Crystal  Space group  Functional  E_f [eV/atom]
NbW₃SSe₇  P3m1, trigonal  rev-vdW-DF2  -0.67